Simulation summary

cubic perovskite MgAgF<sub>3</sub> (No. 221) by r²SCAN -> elastic constant C<sub>11</sub> 169 GPa, elastic constant C<sub>12</sub> 54.8 GPa, elastic constant C<sub>44</sub> 37.5 GPa
triclinic Na<sub>4</sub>P<sub>4</sub>O<sub>12</sub>·4H<sub>2</sub>O by r²SCAN -> elastic constant C<sub>45</sub> -0.2 GPa, elastic constant C<sub>46</sub> -1.6 GPa, elastic constant C<sub>56</sub> -0.3 GPa